Computed values

GLLB-SC run on ilmenite-type CuVO3 in #148, [0001] axis strained uniaxially by +4.5% finished: calculated energy gap = 1.4 eV
PBEsol run on cubic MnV in #221 finished: calculated energy gap = 0.0 eV
r2SCAN run on MgHg2S3 in Cc finished: calculated energy gap = 1.0 eV
PBEsol+U+SOC run on cubic MgErCu2 in #225 (remark: not the ground state) finished: calculated energy gap = 0.0 eV
HSE12s run on monoclinic La2SiO5 (lanthanum oxyorthosilicate) in #15, +1.5% equibiaxial strain in (001) finished: calculated energy gap = 5.8 eV; vs observed: La2SiO5 (P21/c): optical gap = 4.94 eV (undoped, indirect-allowed Tauc plot, diffuse reflectance)
HSE06+D3 run on monoclinic BClBrI in #11, -0.5% equibiaxial strain in (010) finished: calculated energy gap = 4.5 eV
HISS run on InSbSe4 in P2/m finished: calculated energy gap = 0.0 eV
HSE06 run on tetragonal ScRhSnAl4 in #123, -1% equibiaxial strain in (100) finished: calculated energy gap = 0.0 eV